Calculated properties

At the vdW-DF-cx level, phi-AgIn2 (I4/mcm) shows a density of states within about 0.2 eV of the Fermi level of 0.396 states/eV per atom.
According to LDA, rock-salt indium arsenide (lattice fixed to that of InP) has a density of states within about 0.2 eV of the Fermi level of 0.470 states/eV per atom and a mean Fermi velocity of 9.485 10⁵ m/s.
At the r²SCAN level, NbMo3 (P4/mmm, no. 123) shows a density of states within about 0.2 eV of the Fermi level of 0.506 states/eV per atom, a shear modulus (Hill average) of 108.1 GPa, a Young's modulus (Hill average) of 283.1 GPa, an elastic constant C11 of 449.4 GPa, an elastic constant C12 of 150.4 GPa and an elastic constant C13 of 147.9 GPa.
According to mBEEF, La2ZrInO (P4/mmm, no. 123) has a density of states within about 0.2 eV of the Fermi level of 0.940 states/eV per atom.
According to LDA (VWN), BaGa5 (P6/mmm, no. 191) has a density of states within about 0.2 eV of the Fermi level of 0.479 states/eV per atom.
According to rVV10, Ti2SSeTe2 (P3m1) has a density of states within about 0.2 eV of the Fermi level of 0.488 states/eV per atom, a shear modulus (Hill average) of 18.05 GPa, a Young's modulus (Hill average) of 45.98 GPa, an elastic constant C11 of 87.52 GPa, an elastic constant C12 of 25.40 GPa and an elastic constant C13 of 13.66 GPa.
According to r²SCAN+SOC, ScNbP2 (R-3m, no. 166) has a density of states within about 0.2 eV of the Fermi level of 0.371 states/eV per atom and a mean Fermi velocity of 4.925 10⁵ m/s.
According to r²SCAN, Y2NBi (P4/nmm, no. 129) (biaxially strained by +1% in the (110) plane) has a density of states within about 0.2 eV of the Fermi level of 0.066 states/eV per atom, an energy relative to the unstrained cell of 2.657 meV/atom and a mean in-plane stress, positive in tension of 1.766 GPa.